Computed values

According to N12, SnAu2Mn2Mg (Imm2) (remark: not the ground state; doubtful: it relaxed to a cell whose proportions differ from the given one's by over 8%) has an enthalpy of formation of 0.09 eV/atom.
According to r2SCAN+D3(BJ), Al4GeO8 (C2/m) has an average high-frequency dielectric constant of 3.028 and an isotropically averaged refractive index n(λ → ∞) of 1.740.
Experimentally, unstrained SiC (phase not stated) has a refractive index of 2.68 (average) and a size of the birefringence of 0.043 (visible). Experimentally, unstrained SiC (α) has an electronic permittivity of 6.7 (from n squared). At the r2SCAN level, 27R-SiC (+2% uniaxial strain along [0001], other dimensions held) shows a lowest optical phonon frequency at Γ (imaginary shown as negative) of 102.2 cm⁻¹, an average high-frequency dielectric constant of 6.681, an isotropically averaged refractive index n(λ → ∞) of 2.585 and a double refraction (ne − no) of 0.076.
At the PBEsol level, FePt2 (Immm) shows a magnetic moment of 1.15 μ_B/atom.